SnGe4S5 in Immm, No. 71, fixed SnGe4Se5 cell; r2SCAN meta-GGA; average distance from each atom to its closest neighbor 2.708 Å; mean bond length between the S site and its 6 nearest neighbours 2.856 Å
CoFe5MnGe in P2/m, No. 10, +3% biaxial strain in (100), no Poisson relaxation; HSE06 hybrid DFT; electronic density of states near the Fermi level (within about 0.4 eV) 0.375 states/eV per atom; spin polarization P close to the Fermi level -44.81 %; largest on-site spin moment 3.793 Bohr magnetons
SbIn3Te6 in P21/m; TASK; calculated bandgap energy 0.94 eV
GaZnF5 in Immm, No. 71, [100] axis strained by +3%, remaining dimensions unchanged; r2SCAN meta-GGA; effective mass of electrons 0.45 m0
MoSeTe in P-3m1, No. 164; TM (remark: doubtful: it includes the strain energy of another functional's geometry); E_f -0.52 eV atom⁻¹
Al2Co3Fe in P4/mmm, No. 123; MGGAC (remark: doubtful); spin polarization P close to the Fermi level 31.97 %
In6TeSe2S3 in P3m1, No. 156; r2SCAN+D4; E_f -0.65 eV atom⁻¹
C6H4S4 in P21/c, at 1.5 GPa; r2SCAN+rVV10 (remark: doubtful); effective mass of electrons 1.17 m0
Sc8SeS5Te6 in Pm; r2SCAN+D3(BJ); mean bond length between the Sc site and its 6 nearest neighbours 2.746 Å
In3PtZr4 in P4/mmm, No. 123; r2SCAN meta-GGA; electronic density of states near the Fermi level (within about 0.2 eV) 0.643 states/eV per atom; VRH shear modulus G 52.02 GPa; VRH-averaged elastic modulus E 134.7 GPa; single-crystal elastic constant C11 162.8 GPa; single-crystal elastic constant C12 72.91 GPa; single-crystal elastic constant C13 87.91 GPa
Cd3PCl3 in Pm, No. 6; r2SCAN meta-GGA; theoretical density 3.736 g/cm3; average distance from each atom to its closest neighbor 2.513 Å; lattice parameter along the a axis 6.954 Å; b 4.383 Å; unit-cell parameter c 6.990 Å; β (conventional cell) 98.05 degrees [experiment: Cd3PCl3 (trigonal, P-3): density 4.4 g/cm³ (powder, measured density)]
CoNb7 in Im-3m, No. 229; DFT (PBEsol); net magnetization 0.03 μB/atom
Ga2InTeSe2, nanosheet, uniaxial strain εyy = +1%, y in-plane and ⊥ shortest lattice vector; r2SCAN meta-GGA (remark: doubtful); electron affinity χ 3.91 eV
FeCs2F6 in P-3m1, No. 164, ferromagnetic (10-10) planes stacked antiferromagnetically; DFT-LDA; largest on-site spin moment 3.395 Bohr magnetons
Al7P2AsSb4 in R3m, No. 160; DFT (PBEsol); volume 25.7 Å³ per atom
AuPt2Ca6 in P-31m, No. 162; LDA (VWN); electronic density of states near the Fermi level (within about 0.2 eV) 0.566 states/eV per atom